First-principles data

Compound	Symmetry	Case	Theory	Remark	Result	experiment
orthorhombic MnO₂ (manganese dioxide)	Pnma	(301)-oriented surface	HSE06, as a correction to r2SCAN+rVV10	-	ionisation energy by HSE06 8.94 eV; electron affinity by HSE06 at the most stable face 6.53 eV	MnO2 (β, P42/mnm): electron affinity = 5.29 eV (pyrolytic, n-type, high vacuum after heat treatment)
cubic pyrochlore calcium pyrotantalate(211) slab	-	against: GaAs	HSE06, as a correction to r2SCAN	a learned potential puts a cut that couldn't be used 0.17 J/m² lower	ionisation energy by HSE06 5.71 eV; electron affinity by HSE06 1.93 eV	-